Calculated properties

Formula  Space group  Functional  5d orbital population per La atom (occupied states)  La 5d-band center vs. E_F (occupied states) [eV]  4f orbital population per La atom (occupied states)  La 4f-band center vs. E_F (occupied states) [eV]  3d orbital population per Ni atom (occupied states)  Ni 3d-band center vs. E_F (occupied states) [eV]
La2NiRhZn4  Amm2  r²SCAN  2.7  -2.43  0.2  -1.58  9.0  -1.83